With PBEsol, we obtain for V$_{3}$B$_{2}$(100) surface (P4/mbm, tetragonal) (11.4 Å slab) a density of states within about 0.2 eV of the Fermi level of 0.633 states/eV per atom. Calculations on PtRh(10-10) surface (R-3m, rhombohedral) (4.7 Å slab) with PBEsol yield a density of states within about 0.2 eV of the Fermi level of 1.800 states/eV per atom. With PBE, we obtain for Ti$_{4}$CN(100) surface (I-4m2, tetragonal) (4.2 Å slab) a density of states within about 0.2 eV of the Fermi level of 0.783 states/eV per atom. With PBE, we obtain for VN(11-20) surface (P6$_{3}$mc, hexagonal) (8.9 Å slab) a density of states within about 0.2 eV of the Fermi level of 0.797 states/eV per atom. Calculations on AuLaSb$_{2}$(100) surface (P4/nmm, tetragonal) (8.8 Å slab) with PBEsol (remark: doubtful) yield a density of states within about 0.2 eV of the Fermi level of 0.397 states/eV per atom. With PBEsol, we obtain for the (100) surface of rutile VO2 (P42/mnm) (6.8 Å film) a density of states within about 0.2 eV of the Fermi level of 0.428 states/eV per atom, a spin polarisation near the Fermi level of 74.49 % and a largest spin moment on one atom of 1.126 μB. With PBEsol, we obtain for L12 LaSn3 (Pm-3m) a density of states within about 0.2 eV of the Fermi level of 0.622 states/eV per atom. Calculations on NbTi$_{2}$CN$_{2}$(010) surface (Imm2, orthorhombic) (6.4 Å slab) with r2SCAN (remark: doubtful) yield a density of states within about 0.2 eV of the Fermi level of 0.336 states/eV per atom.